Calculations on the SrBe2N2(100) surface in I4/mcm, tetragonal (8.4 Å thin film) with TASK yield a conduction band minimum below the vacuum level of 1.3 eV.
With r²SCAN, we obtain for the MoNi4(100) surface in I4/m, tetragonal (5.7 Å thin film) a D(E) averaged from about 0.2 eV below to about 0.2 eV above EF of 1.267 states/eV per atom.
With r2SCAN+D3(BJ), we obtain for TaSn2S4Se2 in C2/m, monoclinic a formation enthalpy of -0.7 eV/atom.
Calculations on the KNaZnSe2(001) surface in C2/c, monoclinic (8.1 Å thin film) with LDA (remark: doubtful: it includes the strain energy of another functional's geometry) yield a surface energy per unit area of 0.4 J/m^2.
With GAM, we obtain for Mg4ZrAg5 in P4/mmm, tetragonal a D(E) averaged from about 0.2 eV below to about 0.2 eV above EF of 0.502 states/eV per atom.
With r²SCAN, we obtain for the Mg2TiAu3(101) surface in P4/mmm, tetragonal (6.0 Å thin film) a work function φ of 3.8 eV.
With r²SCAN, we obtain for the ordered InP0.2As0.8(110) surface in I4/mmm, tetragonal (11.2 Å thin film) a work function φ of 4.7 eV.
With LDA, we obtain for the SrIn5(10-10) surface in P6/mmm, hexagonal (17.9 Å thin film) a work function φ of 4.0 eV.
Calculations on ordered SrMg0.5Zn0.5 in R3m, rhombohedral with PBEsol yield a min. optical phonon freq. at Γ (imag. as negative) of 70.74 1/cm.
With PBEsol, we obtain for O_S in RaS2 in C2/c, monoclinic (substitution level 1/16) an energy of substitution of -0.6 eV.
Calculations on V_Bi^{0} in PtPd9Bi2 in P4/mmm, tetragonal (periodic cell with 24 atoms) with SCAN+rVV10 yield a D(E) averaged from about 0.4 eV below to about 0.4 eV above EF of 1.134 states/eV per atom.
With HISS, we obtain for ScIn2GaN4 in Cm a calculated minimum vertical band gap of 3.399 eV.
Calculations on Sb_Se (4-fold site) in CsYZnSe3 in Cmcm, orthorhombic (substitution level 1/18) with PBEsol yield an energy of substitution of 2.8 eV.
With r2SCAN+D3(BJ), we obtain for Sb_S (site 4 of 8) in WMo2VS8 in P3m1, trigonal (substitution level 1/24) a D(E) averaged from about 0.4 eV below to about 0.4 eV above EF of 0.170 states/eV per atom, a spin polarisation of the electronic states near the Fermi level of -7.87 %, a net μ_spin per cell of 3.577 Bohr magnetons and a maximum atom-resolved spin moment of 1.000 Bohr magnetons.
With WC, we obtain for O_N (next to 3 Ga and 3 Sc) in Sc3InGa2N6 in Pm, monoclinic (substitution level 1/12) a calculated width of the largest electronic gap close to EF of 1.011 eV and a calculated electronic gap between occupied and empty levels of 0.000 eV.
Calculations on Ti-site vanadium in Mg2TiO4 in Pbam, orthorhombic (substitution level 1/4) with HSE06 (remark: doubtful) yield a calculated width of the largest electronic gap close to EF of 3.063 eV.
Calculations on B substituting for Ge in Cu2CdGeS4 in I-42m (1 in 4) with HSE06 (remark: doubtful: it includes the strain energy of another functional's geometry) yield an energy of substitution of 1.2 eV.
Calculations on a film with its surfaces parallel to the (100) planes of PdAu4In (~9 Å thick, indexed on the ordered crystal's axes, outermost Au replaced by Ni) with HSE06 yield a calculated energy band gap of 0.0 eV.
With HSE06, we obtain for Ta4AlRh11 in I4/mmm, tetragonal a D(E) averaged from about 0.4 eV below to about 0.4 eV above EF of 0.323 states/eV per atom.
Calculations on K2HgSeTe in P21/m, monoclinic with PBEsol yield a formation enthalpy of -0.8 eV/atom.
Calculations on Cu_Ge (5-fold site) in CaGe2O5 in Pbam, orthorhombic (substitution level 1/8) with HSE06 yield a lattice parameter along the a axis of 7.462 Å, a b of 8.298 Å, a lattice parameter c of 5.717 Å, an average of the 5 shortest interatomic distances from the doping site of 1.952 Å and a per-atom volume change ΔV/V0 of 1.873 %.
With N12-SX, we obtain for the Na3LiWO5(001) surface in P-1, triclinic (14.1 Å thin film) a calculated minimum vertical band gap of 4.733 eV.
Calculations on W_Nb in D022 NbPd3 in I4/mmm, tetragonal (substitution level 1/9) with PBEsol yield a lattice parameter along the a axis of 3.873 Å, a lattice parameter c of 7.958 Å, an average of the 12 shortest interatomic distances from the doping site of 2.745 Å and a per-atom volume change ΔV/V0 of -0.341 %.
With vdW-DF3-opt1, we obtain for the (110) surface of LiTlSe2 in I-42d (6.3 Å film) a conduction band minimum below the vacuum level of 4.6 eV.